Calculated properties

We ran transition-state theory on ωB97M-V//r²SCAN+rVV10 on the reaction O-H* + HfCp(OMe)3 → O-Hf(C5H5)(OMe)2* + MeOH (HfCp(OMe)3 = (cyclopentadienyl)trimethoxohafnium) at a full inhibitor layer of butanethiol (bound by BuSH + OH* → C4H9S* + H2O; 3.3 per nm²) on amorphous HfO2 film surface with an areal OH density of 6.7/nm² (1.19 nm² supercell, gas pressure 10 Pa) (remark: not checked against measurements; a surface atom is drawn up, over an unknown barrier; an unconfirmed saddle; one patch of a glass that a learned potential made; with estimated vibrations) and found that its log10 of the rate constant of the reaction from the adsorbed state in s⁻¹ (250 °C) is -3.2. We ran r²SCAN+rVV10 on the reaction Co(CO)2* + H2 → Co(CO)(H2)* + CO (with the co-reactant's H-H bond parted) on methylated amorphous SiO2 (a model of SiOCH), with 2.8 Si-CH3 and 1.4 OH per nm², carrying the product of O-H* + CoCp(CO)2 → O-Co(CO)2* + CpH (1.45 nm² supercell) (remark: one patch of a glass that a learned potential made; the saddle covers only an earlier part of the step; the slab may have a lower form) and found that its Bader charge of the reacting Co atom at the transition state is 0.82 e and its Bader charge of the reacting C atom at the transition state is 1.08 e. We ran optB88-vdW//r²SCAN+rVV10 on the reaction Co(iPr-amd)2 → C16H33CoN4* + H* (by C-H scission; Co(iPr-amd)2 = bis(N,N'-diisopropylacetamidinato)cobalt) on bare Cu(111) slab (1.48 nm² supercell) (remark: not checked against measurements) and found that its reaction energy (from the separated reactants to the adsorbed products) is -1.46 eV. We ran transition-state theory on optB88-vdW//r²SCAN+rVV10 on the reaction Ru(EtCp)2 → C14H17Ru* + H* (by C-H scission; Ru(EtCp)2 = bis(ethylcyclopentadienyl)ruthenium) at a full inhibitor layer of 1,3-diisopropylimidazol-2-ylidene (bound by IiPr → C9H15N2* + ½ H2; 1.9 per nm²), less one molecule per cell, on bare Ru(0001) slab (1.57 nm² supercell, gas pressure 10 Pa) (remark: not checked against measurements; assumes that the H is carried off; with estimated vibrations) and found that its log10 of the net rate per site in s⁻¹, ignoring competing reactions (150 °C) is 4.2, its log10 of the net rate per site in s⁻¹, ignoring competing reactions (250 °C) is 4.1 and its log10 of the net rate per site in s⁻¹, ignoring competing reactions (350 °C) is 4.1. When the reaction Y(MeCp)3 → C18H20Y* + H* (by C-H scission, on the surface's metal atoms; Y(MeCp)3 = tris(methylcyclopentadienyl)yttrium) at a full inhibitor layer of butanethiol (bound by BuSH → C4H9S* + ½ H2; 5.6 per nm²) on TiN (100), bare (1.78 nm² supercell, gas pressure 10 Pa) is calculated with transition-state theory on r²SCAN+rVV10 (remark: not checked against measurements; from a constrained structure, not a true saddle; its electronic state is in doubt; the final products' energy is unknown; the inhibitors move aside, over an unknown barrier; the reference layer relaxed to a lower form; with estimated vibrations), the log10 of the net rate per site in s⁻¹, ignoring competing reactions (150 °C) is -59.0, the log10 of the net rate per site in s⁻¹, ignoring competing reactions (250 °C) is -47.9 and the log10 of the net rate per site in s⁻¹, ignoring competing reactions (350 °C) is -40.4. When the reaction AlMe2(OiPr) → AlMe(OiPr)* + Me* (AlMe2(OiPr) = isopropoxodimethylaluminium) at a full inhibitor layer of butanethiol (bound by BuSH → C4H9S* + ½ H2; 6.1 per nm²), less one molecule per cell, on bare W(110) (1.48 nm² cell) is calculated with optB88-vdW//r²SCAN+rVV10 (remark: not checked against measurements; from a constrained structure, not a true saddle; the inhibitors move aside, over an unknown barrier; the reference layer relaxed to a lower form; the top may be a constrained point on the way into the layer), the transition-state energy (relative to the separated reactants) is 0.03 eV and the shift of the transition-state energy by the inhibitor (inhibited less uninhibited surface, each at its best site) is 2.57 eV.